First-principles data

Si, two-dimensional crystal / r2SCAN+D4 / calculated band gap: 0.00 eV